At the HSE06 level, CaInSn$_{4}$ in C2/m shows a density of states within about 0.4 eV of the Fermi level of 0.377 states/eV per atom.
According to r2SCAN, Ba$_{3}$Hf$_{3}$Sb$_{2}$P$_{4}$ in P$\bar{1}$ has a density of states within about 0.4 eV of the Fermi level of 0.203 states/eV per atom, a highest zone-centre vibration of the computed cell of 312.8 cm⁻¹ and an energy of mixing from BaHfP2 and BaHfSb2 in the R-3m structure of 36.59 meV/atom.
At the PBEsol level, Ga2AlB3N2Sb4 in Cm (on the lattice of Ga2AlB3N2As4) shows a density of states within about 0.4 eV of the Fermi level of 0.317 states/eV per atom.
According to HSE06, TaSn3S5Se3 in Pm has a density of states within about 0.4 eV of the Fermi level of 0.134 states/eV per atom.
According to MS-B86bl, Cu4AlGaS6 in Cm (-1.2% biaxial strain in the (001) plane) has a density of states within about 0.4 eV of the Fermi level of 0.509 states/eV per atom.
At the HSE06 level, ZrScRh10 in C2/m (-2.25% uniaxial strain along [100]) shows a density of states within about 0.4 eV of the Fermi level of 0.749 states/eV per atom, an energy relative to the unstrained cell of 5.145 meV/atom and a uniaxial stress, positive in tension of -4.915 GPa.
At the r2SCAN+SOC level, Hf3TaPd2Sb6 in Fmm2 shows a density of states within about 0.4 eV of the Fermi level of 0.487 states/eV per atom and an energy of mixing from Ta2PdSb3 and Hf2PdSb3 in the P-4m2 structure of 2.383 meV/atom.
According to vdW-DF3-opt1, Y2PTe in C2/m has a density of states within about 0.4 eV of the Fermi level of 0.354 states/eV per atom.
According to mTASK, Mn$_{2}$FeHf$_{3}$Sb$_{6}$ in P$\bar{3}$1m has a density of states within about 0.4 eV of the Fermi level of 0.286 states/eV per atom, a spin polarisation near the Fermi level of -12.57 % and a largest spin moment on one atom of 4.315 μB.
According to r2SCAN+rVV10, In$_{3}$Al$_{5}$P$_{6}$Bi$_{2}$ in R3m has a density of states within about 0.4 eV of the Fermi level of 0.126 states/eV per atom.
According to WC, Ni$_{5}$Ge in P$\bar{1}$ has a density of states within about 0.4 eV of the Fermi level of 1.423 states/eV per atom and a largest spin moment on one atom of 0.007 μB.
According to PBEsol, Ir in Cmcm has a density of states within about 0.4 eV of the Fermi level of 1.181 states/eV per atom and a highest zone-centre vibration of the computed cell of 203.0 cm⁻¹.
According to r2SCAN+rVV10, Nb4Se7S in P3m1 has a density of states within about 0.4 eV of the Fermi level of 0.536 states/eV per atom and an energy of mixing from NbSe2 and NbS2 in the P-3m1 structure of 0.430 meV/atom.
According to LDA, TaNi$_{3}$ in Fmmm has a density of states within about 0.4 eV of the Fermi level of 0.416 states/eV per atom.
According to PBEsol, B2 TiRu in Pm-3m has a density of states within about 0.4 eV of the Fermi level of 0.289 states/eV per atom, a shear modulus (Hill average) of 115.8 GPa, a Young's modulus (Hill average) of 298.3 GPa, an elastic constant C11 of 446.0 GPa, an elastic constant C12 of 128.4 GPa and an elastic constant C44 of 93.58 GPa.
At the PBEsol+SOC level, FeAlO$_{4}$ in P2$_{1}$/c (remark: not the ground state) shows a density of states within about 0.4 eV of the Fermi level of 0.345 states/eV per atom, a largest spin moment on one atom of 2.044 μB and a largest orbital moment on one atom, in size of 0.003 μB.